formula & case & method & shortest bond from adsorbate Se to surface Cu [Å] & largest change in Se-C bond length on adsorption [Å] \\
\hline
SeEt2 adsorbed on bare Cu(111) & coverage 1.14 per nm², intact & r2SCAN+rVV10 & 2.44 & 0.022 \\